Simulation summary

We ran DFT-PBE on the (010) surface of Ca4CTeI2 (C2/m) (8.3 Å film) and found that its ionization energy is 3.19 eV.
When the (001) m-ZrO$_2$ surface (5.2 Å thick layer) is calculated with HSE06@PBE, the ionization energy is 8.30 eV.
We ran DFT-r2SCAN on the (10-10) surface of wurtzite GeC (P63mc) (14.1 Å film, hydrogen-capped) and found that its ionization energy is 4.44 eV.
Measurements on SiO2 (amorphous) find an ionisation energy of 9.4 eV. We ran HSE06@PBE on the (001) surface plane of low cristobalite (SiO$_2$) (8.8 Å thick layer) and found that its ionization energy is 9.46 eV.
We ran DFT-PBE on the (11$\bar{2}$0) GaScN$_2$ surface (R3m) (5.0 Å thick layer) and found that its ionization energy is 4.25 eV.
When the (010) Cd$_2$Hg$_3$Se$_2$Te$_3$ surface (Cm) (9.2 Å thick layer) is calculated with DFT-r2SCAN, the ionization energy is 5.44 eV.
We ran DFT-PBE on the (11$\bar{2}$0) rhombohedral GeTe surface (12.7 Å thick layer) and found that its ionization energy is 4.76 eV.
We ran DFT-r2SCAN on a two-dimensional crystal of 2H-WSSe (2 layers thick) (remark: doubtful) and found that its ionization energy is 4.49 eV.
We ran RPBE+D3 on the (11$\bar{2}$0) CdZn$_3$O$_4$ surface (P3m1) (8.4 Å thick layer) and found that its ionization energy is 5.73 eV.
We ran HSE03 on the (11$\bar{2}$0) TiSiC$_2$ surface (P3m1) (4.9 Å thick layer) and found that its ionization energy is 4.47 eV.
We ran DFT (LDA) on a (11-20) film of InGaNAs (about 7 Å thick (on the ordered crystal's own axes), with Sb for the outermost As) and found that its ionization energy is 4.61 eV.
When the (010) surface of Pb6SSe2Te3 (C2/m) (19.9 Å film) is calculated with DFT-PBE, the ionization energy is 4.59 eV.
We ran PBE+D3(BJ) on the (11-20) surface of ZnSiN2 (R3m) (7.6 Å film) and found that its ionization energy is 5.45 eV.
When the (001) B1 PbSe surface (15.4 Å thick layer) is calculated with SCAN, the ionization energy is 4.64 eV.
Experiment gives TiO2 (phase not stated) an ionisation energy of 7.3 eV. We ran DFT-r2SCAN on the (010) surface plane of brookite (TiO$_2$) (4.6 Å thick layer) and found that its ionization energy is 8.47 eV.
When a two-dimensional crystal of SnGeSeO$_3$ is calculated with DFT-PBE, the ionization energy is 6.71 eV.